orthorhombic BeAu2GeSe4 (Ama2, no. 40), on the lattice of BeAg2GeSe4 by r²SCAN-L => average DOS within approximately ±0.4 eV of the Fermi level 0.395 states/eV per atom
tetragonal Mn2GeIn (P4/mmm, no. 123) by hybrid DFT (HSE06) => theoretical VBM–CBM gap 0.00 eV
hexagonal Mn6ZnSn (P-6m2, no. 187) by PET-OMat-S (machine-learned potential) (remark: not the ground state) => G_H 44.10 GPa, Young's modulus (Voigt–Reuss–Hill average) 114.9 GPa, elastic constant C11 152.6 GPa, elastic constant C12 97.69 GPa, elastic constant C13 49.05 GPa, elastic constant C33 177.7 GPa
NiPtCo6 (P4/nmm) by DFT (r2SCAN) => E_f -0.05 eV atom⁻¹
monoclinic NbNi3Si2 (C2/m, no. 12) by hybrid DFT (HSE06) => average DOS within approximately ±0.4 eV of the Fermi level 0.400 states/eV per atom
tetragonal ScIrRuB2 (I-4m2, no. 119) by MACE-MPA-0 (machine-learned potential) => G_H 85.57 GPa, Young's modulus (Voigt–Reuss–Hill average) 221.5 GPa, elastic constant C11 291.3 GPa, elastic constant C12 139.3 GPa, elastic constant C13 139.2 GPa, elastic constant C33 215.7 GPa
trigonal Ti6C (P-31m, no. 162) by DFT-PBEsol => E_f -0.24 eV atom⁻¹
C7H6FN3O4S2 (P1), -1.2% biaxial strain in the (001) plane by HSE06+D3 => lattice parameter along the a axis 4.800 angstrom, lattice parameter b 6.141 angstrom, c-axis lattice parameter 8.928 angstrom, D_calc 1.848 g/cm³, mean nearest-neighbour distance 1.227 angstrom, shortest N–neighbor distance in the first coordination shell 1.015 angstrom
orthorhombic C2N2S2Se (Pnma, no. 62), +1.2% biaxial strain in the (001) plane by rVV10 => average electron effective mass 0.77 m_e
tetragonal CFN (I4mm, no. 107) by TASK => theoretical min. direct gap 8.513 eV
C2H6N10O2 (P-1) by HSE06+D3 => theoretical min. direct gap 4.742 eV
trigonal In4B2N5As (P3m1, no. 156) by r²SCAN+rVV10 => average DOS within approximately ±0.4 eV of the Fermi level 0.163 states/eV per atom
trigonal RuAgF6 (P-31c, no. 163) by DFT-PBEsol => G_H 6.97 GPa, Young's modulus (Voigt–Reuss–Hill average) 17.50 GPa, elastic constant C11 17.66 GPa, elastic constant C12 5.65 GPa, elastic constant C13 9.55 GPa, elastic constant C33 26.95 GPa
trigonal SnMn2F6 (P-31m, no. 162) by DFT (r2SCAN) => net magnetization 1.11 Bohr magnetons per atom
monoclinic MoWCoNi2Si4 (C2, no. 5) by DFT-PBEsol => atomic volume 13.8 Å³ per atom
orthorhombic IrGa2O6 (Pnnm, no. 58), -1% uniaxial strain along [100] by DFT-PBEsol => atomic volume 10.7 Å³ per atom
tetragonal AgCu3Zn4 (P4/mmm, no. 123), +1.5% uniaxial strain along [001] by DFT-PBEsol (remark: doubtful: the k-mesh, or the interpolation on it, may be too coarse) => strain energy 0.143 meV/atom, uniaxial stress (+ tensile, − compressive) 0.029 GPa
monoclinic CdHgZn2Te4 (Pm, no. 6), +1.2% biaxial strain in the (001) plane by r²SCANh => theoretical VBM–CBM gap 1.20 eV
In2GaAlP4 (R3m) by DFT (r2SCAN) => atomic volume 23.0 Å³ per atom
Na2Sb2SeS3 (C2/m) by r²SCAN+D3(BJ) (remark: doubtful: it includes the strain energy of another functional's geometry) => ΔE relative to the Pm configuration -4.178 meV/atom
tetragonal TiIr (P4/mmm, no. 123), -0.8% uniaxial strain along [110] by HSEsol => average DOS within approximately ±0.2 eV of the Fermi level 0.586 states/eV per atom, average Fermi velocity 5.866 10⁵ m/s, strain energy 0.656 meV/atom, uniaxial stress (+ tensile, − compressive) -1.700 GPa
rhombohedral Sr2Cu2Al (R-3m, no. 166), +2.4% biaxial strain in the (0001) plane by r²SCAN+SOC => average DOS within approximately ±0.2 eV of the Fermi level 0.647 states/eV per atom, strain energy 11.88 meV/atom, average of the two in-plane principal stresses (tension taken as positive) 2.545 GPa
orthorhombic Ti2Sb2TeSe (Imm2, no. 44) by hybrid DFT (HSE06) => average DOS within approximately ±0.2 eV of the Fermi level 0.138 states/eV per atom
C4H5N3O5 (P-1), at 1 GPa by HSE06+D3(BJ) (remark: doubtful) => hole conductivity effective mass (directional harmonic mean) 2.912 m_e